Calculated properties

With HSE06 hybrid DFT, we obtain for Na2ThAs2 (space group P-3m1) (+2.4% biaxial strain in the (11-20) plane, other dimensions held) a calculated lowest direct bandgap of 2.074 eV, a strain energy of 9.233 meV atom⁻¹ and a mean in-plane stress (negative in compression) of 2.187 GPa. Calculations on WAl₂O₆ (space group P3̄1m) with GGA-PBEsol yield a harmonic average of the effective mass of holes over crystal directions of 0.802 m0, a shear modulus (VRH average) of 172.3 GPa, a modulus of elasticity (Hill average) of 422.3 GPa, an elastic stiffness coefficient c11 of 459.0 GPa and an elastic stiffness coefficient c12 of 143.6 GPa. Calculations on HfYGe (space group P4/nmm) with WC yield a formation enthalpy of -0.7 eV atom⁻¹. Calculations on KIF₂ (space group P6₃/mmc) (+3% biaxial strain in the (10-10) plane, other dimensions held) with WC (remark: without LO-TO splitting) yield a highest-frequency Γ mode without LO–TO splitting of 455 1/cm. With PET-OMat-S (machine-learned potential), we obtain for CuAgLa₂ (space group P4/mmm) a shear modulus (VRH average) of 18.61 GPa, a modulus of elasticity (Hill average) of 49.69 GPa, an elastic stiffness coefficient c11 of 75.90 GPa, an elastic stiffness coefficient c12 of 38.92 GPa, an elastic stiffness coefficient c13 of 38.15 GPa and an elastic stiffness coefficient c33 of 70.27 GPa. With r2SCAN meta-GGA, we obtain for Ga₂IrRhBa (space group I4̄m2) (remark: doubtful) an intraband plasma frequency ωp (E ∥ c) of 1.953 eV and an out-of-plane (c-axis) ρλ product of 51.04 10⁻¹⁶ Ω m². Calculations on Zn₅CdS₅Se (space group P3m1) with Stillinger-Weber (force field) yield a compression modulus of 81 GPa. Calculations on C54 TiSi2 (space group Fddd) (-3.6% biaxial strain in the (001) plane, other dimensions held) with HSE06 hybrid DFT yield a calculated band gap of 0.0 eV. When unstrained TiSi2 (face-centred orthorhombic, Fddd) is measured, the band gap is 0 eV (a metal, no gap).